First-principles data

Task: estimate the BEEF-vdW result for a neutral Pt-site vacancy (v_Pt) (site 2 of 5) in VCoPt₁₄ (space group P4/mmm) (periodic cell with 32 atoms) (remark: doubtful).
Answer: net spin moment of the cell 8.188 μB

Q: What does r2SCAN+D3(BJ)-ATM give for a neutral Cs-site vacancy (V_Cs) (site 2 of 2) in Cs₂BrClF₂ (space group I4mm) (periodic cell with 30 atoms)?
A: The net spin moment of the cell is 1 μB and the largest spin moment on one atom is 0.066 μB.

Task: estimate the Hartree-Fock result for a Br-on-Ge substitution (Br_Ge) in pyrite-type GeN₂ (space group Pa-3) (sublattice concentration 1/8).
Answer: net spin moment of the cell 1 μB and largest spin moment on one atom 0.164 μB

Q: What does r²SCAN give for a Si-on-B substitution (Si_B) in HZn₂BO₄ (space group P2₁) (12.5% Si-doped)?
A: The net spin moment of the cell is 1 μB and the largest spin moment on one atom is 0.114 μB.

Q: What does r²SCAN give for a Bi-on-Zr substitution (Bi_Zr) (4-fold site) in Zr₃TiO₈ (space group Fmm2) (sublattice concentration 1/6)?
A: The net spin moment of the cell is 0.999 μB and the largest spin moment on one atom is 0.170 μB.

Task: estimate the r2SCAN+rVV10 result for an Au-on-Pt substitution (Au_Pt) in L12-ordered CoPt₃ (sublattice concentration 1/24) (remark: doubtful).
Answer: net spin moment of the cell 23.48 μB

Task: estimate the GGA-PBEsol result for a neutral N vacancy in CuH3NCl (space group I213) (48-atom cell).
Answer: net spin moment of the cell 1 μB and largest spin moment on one atom 0.117 μB

Q: What does DFT-LDA give for a Sn-on-I substitution (Sn_I) (site 2 of 2) in a sheet of LiInI₄O₁₂ (sublattice concentration 1/8)?
A: The net spin moment of the cell is 1 μB and the largest spin moment on one atom is 0.577 μB.

Task: estimate the N12 result for a neutral P-site vacancy (V_P) in GaB₄P₄Sb (space group I-4) (periodic cell with 30 atoms) (remark: doubtful: the moment doesn't fit the electron count, so bands are partly filled on this k-mesh).
Answer: net spin moment of the cell 0.677 μB and largest spin moment on one atom 0.179 μB

Task: estimate the HSE result for a neutral Fe-site vacancy (V_Fe) (site 1 of 5) in SrM (space group P6₃/mmc) (periodic cell with 64 atoms) (remark: doubtful: the run may have ended in a false, metastable or unconverged electronic or spin state).
Answer: net spin moment of the cell 100 μB and largest spin moment on one atom 4.207 μB

Q: What does GGA-PBEsol give for a neutral O-site vacancy (V_O) (next to 1 Ti) in tetragonal barium metatitanate (periodic cell with 30 atoms) (remark: doubtful: the moment doesn't fit the electron count, so bands are partly filled on this k-mesh)?
A: The net spin moment of the cell is 1.149 μB and the largest spin moment on one atom is 0.123 μB.

Q: What does rMS-RPBEl give for a Ta-on-Co substitution (Ta_Co) in D019 MoCo₃ (sublattice concentration 1/18) (remark: doubtful)?
A: The net spin moment of the cell is 9.421 μB.

Task: estimate the r2SCAN+rVV10 result for Nb substituting for Te (3-fold site) in Ga2Te5 (space group I4/m) (1 in 20).
Answer: net spin moment of the cell 1 μB and largest spin moment on one atom 0.674 μB

Q: What does r²SCAN give for a neutral Na-site vacancy (V_Na) (6-fold site) in Fr₂Na₃Br₅ (space group C2/m) (periodic cell with 30 atoms)?
A: The net spin moment of the cell is 0.999 μB and the largest spin moment on one atom is 0.174 μB.

Q: What does LAK give for a Sn-on-As substitution (Sn_As) in ScAsO₃ (space group R3m) (sublattice concentration 1/7)?
A: The net spin moment of the cell is 1 μB and the largest spin moment on one atom is 0.382 μB.

Q: What does HSE give for Nb2Sb12Te21 (space group R-3) (far pair)?
A: The net spin moment of the cell is 4 μB and the largest spin moment on one atom is 1.507 μB.

Q: What does SCAN0 give for an Ag-on-Hg substitution (Ag_Hg) (next to 2 Se and 2 Te) in CdHg₂SeTe₂ (space group C2) (sublattice concentration 1/10) (remark: doubtful)?
A: The net spin moment of the cell is 3 μB.

Task: estimate the mBJ result for F substituting for O in LaOH (space group F-43m) (1 in 8) (remark: doubtful).
Answer: net spin moment of the cell 1 μB

Task: estimate the GGA-PBEsol result for a neutral O-site vacancy (V_O) (site 3 of 3) in iron(II) diphosphate (space group C2/m) (periodic cell with 33 atoms).
Answer: net spin moment of the cell 24 μB and largest spin moment on one atom 3.497 μB

Q: What does TASK give for Nb substituting for Hf in MgSc2HfO6 (space group R3) (1 in 4)?
A: The net spin moment of the cell is 1 μB and the largest spin moment on one atom is 0.687 μB.

Task: estimate the DFT-LDA result for a Sn-on-P substitution (Sn_P) in RbAlPH (space group P6₃mc) (sublattice concentration 1/18).
Answer: net spin moment of the cell 1 μB and largest spin moment on one atom 0.723 μB

Q: What does r²SCAN give for a Bi-on-S substitution (Bi_S) in silver tetrathioarsenate (space group I-42m) (sublattice concentration 1/32)?
A: The net spin moment of the cell is 1 μB and the largest spin moment on one atom is 0.264 μB.

Task: estimate the r²SCAN result for a Co-on-Cu substitution (Co_Cu) (12-fold site) in Ag₅Cu₃ (space group C2/m) (sublattice concentration 1/9).
Answer: net spin moment of the cell 1.999 μB and largest spin moment on one atom 1.973 μB

Q: What does HSE give for a Ni-on-Zn substitution (Ni_Zn) in stannite-type CZGeS (sublattice concentration 1/4) (remark: doubtful)?
A: The net spin moment of the cell is 2 μB.